Simulation summary

We ran HSE06 on RbCoBiCl6 (space group #149) (spins ferromagnetic) and found that its largest on-site spin moment is 2.675 μ_B.

We ran HSE06+D3(BJ) on HfVS4 (space group #12) and found that its largest on-site spin moment is 1.100 μ_B.

When Y2FeAu (space group #123) (+0.75% biaxial strain in the (001) plane) is calculated with PBEsol (remark: doubtful), the largest on-site spin moment is 1.635 μ_B, the MAE (positive for easy axis) is -0.237 meV per atom and the E_strained − E_unstrained is 0.598 meV per atom.

We ran r²SCAN+D3(BJ) on nickel thiogallate (space group #12) (-4.5% biaxial strain in the (001) plane, other dimensions held) and found that its largest on-site spin moment is 1.279 μ_B.